Calculations on Hf2GeSiO8 (I-4) with AM05 yield an electron band mass of 1.19 m0.
Calculations on AlScBi2O6 (R3) ((1,1) superlattice) with HSE03 yield a computed band-gap energy of 3.86 eV.
Calculations on Mo2ZrHfN4 (P-6m2) ((1,1) superlattice) with DFT (PBE) yield an enthalpy of formation of -0.91 eV atom⁻¹.
Calculations on HfZrV2Re2 (Imm2) (1 + 1 superlattice) with MS2 yield a computed band-gap energy of 0.00 eV.
With r2SCAN+rVV10, we obtain for GaAgO2 (P3m1) a computed band-gap energy of 0.00 eV. Experimentally, GaAgO2 (α, R-3m) has a band gap of 2.4 eV.
With BLYP, we obtain for InAlZn2P2S2 (R3m) ((2,2) superlattice) an enthalpy of formation of -0.72 eV atom⁻¹.
Calculations on SnInCuAg5 (Pm) ((2,2) superlattice) with PET-MAD-S 1.6 (machine-learned potential) yield a mean atomic volume of 17.8 Å^3/atom.
With DFT (PBEsol), we obtain for Ba2TeSe (P4/mmm) ((3,3) superlattice) a harmonic average of the effective mass of holes over crystal directions of 0.380 m0.